DFT results

Compound, Theory, Remark, Highest phonon wavenumber at q = 0 (without LO–TO splitting) [cm-1]
half-Heusler YNiSb, PBEsol, without LO-TO splitting, 202
hexagonal close-packed Re, r2SCAN, without LO-TO splitting, 116